Simulation summary

Q: What does evGW0@r²SCAN give for rhombohedral SnLa2SrO6 in R-3, #148 (in the CaLa2SnO6 lattice)?
A: The theoretical Eg^dir is 7.293 eV.

Q: What does HSE06+D3 give for C7H9NO2S in P1 (at 3 GPa)?
A: The theoretical Eg^dir is 4.908 eV.

Q: What does rVV10 give for tetragonal ZnCaSiGeN4 in I-4, #82 (biaxial ε∥ = -1%, (001) plane)?
A: The theoretical Eg^dir is 2.558 eV.

Q: What does r²SCAN+D3(BJ) give for C10H9IN2O in P-1?
A: The theoretical Eg^dir is 3.097 eV.

Task: estimate the r2SCAN result for monoclinic CdSnSSe in P2/m, #10 (biaxial ε∥ = -1.6%, (001) plane) (remark: doubtful: the gap is so narrow that the bands may be crossed or inverted).
Answer: theoretical Eg^dir 0.450 eV

Q: What does r²SCANh give for trigonal ordered CdS0.5Se0.5 in P3m1, #156?
A: The theoretical Eg^dir is 1.760 eV.

Task: estimate the HSE06 result for In3Ga3P2As4 in P3m1 (+2.4% biaxial strain in the (11-20) plane, other dimensions held).
Answer: theoretical Eg^dir 0.438 eV

Q: What does r²SCAN+rVV10 give for PtSeBr in C2/m?
A: The theoretical Eg^dir is 1.585 eV.

Task: estimate the HSE06 result for monoclinic ordered Ga0.4Al0.6P in Cm, #8.
Answer: theoretical Eg^dir 2.812 eV and median of the energy distribution of optical transitions 5.533 eV

Q: What does HSE06@PBE give for KLaSn2O6 in P4/mmm (+2.4% uniaxial strain along [100])?
A: The theoretical Eg^dir is 3.588 eV.

Task: estimate the SCAN result for tetragonal cadmium(II) bromide in I-42d, #122.
Answer: theoretical Eg^dir 3.076 eV
When CdBr2 (R-3m) is measured, the band gap is 4.5 eV.

Task: estimate the HSE06 result for monoclinic InCuI4 in C2/m, #12 (pressurized to 8 GPa).
Answer: theoretical Eg^dir 0.477 eV

Task: estimate the SCAN0 result for C16H12N8Se2 in P-1.
Answer: theoretical Eg^dir 3.746 eV

Task: estimate the HSE06@PBE result for rhombohedral calcium nitride chloride in R-3m, #166 (sheared by +1.5% between the [1-100] and [11-20] axes).
Answer: theoretical Eg^dir 3.652 eV

Task: estimate the r2SCAN result for rhombohedral Al2Ga2B3As7 in R3m, #160 (pressurized to 5 GPa).
Answer: theoretical Eg^dir 0.455 eV

Task: estimate the r²SCAN+D4 result for triclinic C4H5N3O2 in P1, #1 (pressurized to 6 GPa).
Answer: theoretical Eg^dir 2.128 eV